crystal & space group & system & theory & remark & substitution energy E_sub [eV] \\
\hline
Al4N3P & P3m1 & S-on-P substitution, sublattice concentration 1/4 & r²SCAN+SOC & - & -0.51 \\
Si & P-1 & Sn substituting for Si (site 2 of 4), 1 in 32 & DFT-PBEsol & doubtful: it includes the strain energy of another functional's geometry & 0.31 \\
zinc-blende boron phosphide & F-43m & Ge-on-P substitution, sublattice concentration 1/27 & DFT-PBEsol & doubtful: it includes the strain energy of another functional's geometry & 2.26 \\
Mg2Zn4S3Te3 & Cm & Au-on-Zn substitution (next to 1 S and 3 Te), sublattice concentration 1/12 & DFT-r2SCAN & - & 1.89 \\
LiC & Immm & Na-on-Li substitution, sublattice concentration 1/16 & DFT-PBEsol & - & 0.76 \\
CoPt2NiSi4 & Pm & Cu-on-Ni substitution, sublattice concentration 1/4 & DFT (LDA) & doubtful: it includes the strain energy of another functional's geometry & 1.37 \\
ordered Sn0.2Si0.3Ge0.5 & Cm & Sb-on-Ge substitution (site 2 of 5), sublattice concentration 1/15 & DFT (LDA) & doubtful: it includes the strain energy of another functional's geometry & 0.65 \\
Zr2CS MAX phase & P63/mmc & P substituting for C, 1 in 8 & DFT-PBE & doubtful: it includes the strain energy of another functional's geometry & 0.28 \\